DFT results

[rev-vdW-DF2] AlH₂(hfac) adsorbed on the Ru(0001) surface, hfac: hexafluoroacetylacetonate (remark: some starts fell apart, so it may be short-lived): longest O-C bond length in the adsorbate = 1.42 Å, maximum C–C bond distance in the adsorbate = 1.52 Å, longest C-F bond length in the adsorbate = 1.38 Å
[rev-vdW-DF2] BHOC(CF3)(CHC(CF3)(O)) adsorbed on Rh(211) (remark: some starts fell apart, so it may be short-lived): longest O-C bond length in the adsorbate = 1.47 Å, maximum C–C bond distance in the adsorbate = 1.54 Å, longest C-F bond length in the adsorbate = 1.36 Å